Within DFT (r2SCAN), MnCo3 intermetallic (P4/mmm) is found to have a bulk modulus of 175 GPa.
Within DFT (r2SCAN), the lithium iridium arsenide LiIr2As (Fm-3m) is found to have a phonon-limited resistivity at 300 K along the best direction in r2SCAN of 21.71 μΩ cm, a ratio of the highest to the lowest resistivity by direction in r2SCAN of 1.00, a phonon-limited resistivity at 77 K by Ziman's formula in r2SCAN of 3.82 μΩ cm, a rise of the phonon-limited resistivity with temperature at 300 K in r2SCAN of 0.358 % per K, a Drude lifetime of the electrons at 300 K in r2SCAN of 29.2 fs and a plasma energy in r2SCAN of 2.78 eV.
Within r²SCAN+rVV10, STe4 (P3221) is found to have a net moment of 0.00 μB per atom.
NaCuO2 (Pnnm) was studied in DFT (r2SCAN), where its computed band gap equals 1.32 eV.
Within optB86b-vdW, GePtTe (P213) is found to have an energy of formation of -0.44 eV per atom.
the barium indium protactinium sulfide Ba2InPaS6 (P21/c) was studied in DFT (r2SCAN), where its density equals 5.04 g/cm³, its energy above competing phases equals 0 meV/atom and its cohesive energy equals 4.94 eV/atom.
YNi2Si2 (I4/mmm) (spin-orbit: if heavy) was studied in DFT (r2SCAN), where its phonon-limited resistivity at 300 K along the best direction in r2SCAN, with any correction for spin-orbit coupling equals 11.84 μΩ cm, its ratio of the highest to the lowest resistivity by direction in r2SCAN, with any correction for spin-orbit coupling equals 1.77, its phonon-limited resistivity at 77 K by Ziman's formula in r2SCAN, with any correction for spin-orbit coupling equals 2.24 μΩ cm, its rise of the phonon-limited resistivity with temperature at 300 K in r2SCAN, with any correction for spin-orbit coupling equals 0.380 % per K, its Drude lifetime of the electrons at 300 K in r2SCAN, with any correction for spin-orbit coupling equals 11.3 fs and its plasma energy in r2SCAN, with any correction for spin-orbit coupling equals 5.09 eV.
the strontium cerium oxide Sr2CeO4 (Pbca) was studied in hybrid DFT (HSE06), where its computed band gap equals 4.23 eV.
Within DFT (r2SCAN), the (10-14) surface of cobalt gallium oxide Co4Ga2O9 (P-3c1) (spin polarisation off) is found to have a surface energy of 2.25 J/m².
Within r²SCAN+U, the potassium thallium copper oxide KTl3Cu4O4 (Cm) is found to have a density of 7.07 g/cm³ and an energy above competing phases of 7 meV/atom.
Within Meep, on r²SCAN, C2Mo2N4NbTa3 (P3m1) is found to have a wire-grid extinction ratio at 365 nm of 51.7 dB and a wire-grid transmittance at 365 nm of 58 %.
Within DFT (r2SCAN), the strontium calcium gallium silicide SrCa3Ga2Si6 (P3m1) is found to have a net moment of 0.00 μB per atom.
Cs3GaOS2 (P21/c) was studied in DFT (r2SCAN), where its energy of formation equals -1.51 eV per atom.
Within r²SCAN, with independent particles, the gallium tin antimonide Ga4SnSb3 (I-42m) is found to have a film's extinction coefficient k at 365 nm of 2.33 and a film's refractive index n at 365 nm of 3.90.
Mg2O6SbTl (R3) was studied in r²SCAN+rVV10, where its volume equals 11.5 Å³ per atom.
Measurements on ZnS (phase not stated) find a formation enthalpy of -206 kJ/mol (298 K). Within hybrid DFT (HSE06), the zinc sulfide ZnS (Pa-3) is found to have an energy of formation of -0.81 eV per atom.
Fe3Ni intermetallic (P4/mmm) was studied in G0W0@PBEsol, where its lifetime of electrons at 2 eV by G0W0 from PBEsol equals 2.9 fs, its inelastic mean free path of electrons at 2 eV by G0W0 from PBEsol equals 1.0 nm, its lifetime of holes at 2 eV by G0W0 from PBEsol equals 2.9 fs and its ratio of majority to minority electrons' paths at 2 eV by G0W0 from PBEsol equals 23.0.
The (013) surface of barium lanthanum gallium oxide BaLaGaO4 (P212121) was studied in DFT (r2SCAN), where its surface energy equals 1.06 J/m².
the cobalt nickel zinc silicide CoNi4Zn2Si8 (R-3m) was studied in DFT (r2SCAN), where its net moment equals 0.00 μB per atom.
CuAu-ordered AlCuSe2 (temperature: 300, grain: 20) was studied in r²SCAN+rVV10, where its lattice thermal conductivity in its best direction at 300 K by the Boltzmann equation in r2SCAN equals 9.15 W/(m K), its mean lattice thermal conductivity with one isotope of each element at 300 K by the Boltzmann equation in r2SCAN equals 8.53 W/(m K), its share of the heat-carrying phonons' scattering that is by four-phonon collisions at 300 K by the Boltzmann equation in r2SCAN equals 19.0 %, its free path beyond which half of the heat is carried at 300 K by the Boltzmann equation in r2SCAN equals 85.5 nm, its lattice thermal conductivity along a at 300 K by the Boltzmann equation in r2SCAN equals 9.15 W/(m K) and its lattice thermal conductivity along b at 300 K by the Boltzmann equation in r2SCAN equals 9.15 W/(m K).
Within r²SCAN+rVV10, As4CuGaSi2 (I-4) is found to have an energy of formation of -0.20 eV per atom.
ordered Rb0.5Na0.5Au2 (F-43m) was studied in DFT (r2SCAN), where its contrast of the reflectance between polarisations at 633 nm equals 0 points.
the calcium aluminum antimonide Ca3Al2Sb4 (Pnnm) was studied in hybrid DFT (HSE06), where its energy of formation equals -0.80 eV per atom.
the palladium platinum sulfide PdPt4S5 (P42/mmc) (temperature: 300) was studied in Boltzmann equation in the hybrid HSE06, where its mean lattice thermal conductivity at 300 K by the Boltzmann equation in HSE06 equals 55.54 W/(m K), its lattice thermal conductivity in its worst direction at 300 K by the Boltzmann equation in HSE06 equals 33.14 W/(m K), its ratio of the best direction's lattice thermal conductivity to the worst's at 300 K by the Boltzmann equation in HSE06 equals 2.01, its mean width of the phonons, as a share of their frequency, at 300 K by the Boltzmann equation in HSE06 equals 0.20 % and its share of the lattice thermal conductivity that is tunnelling between modes at 300 K by the Boltzmann equation in HSE06 equals 1.00 %.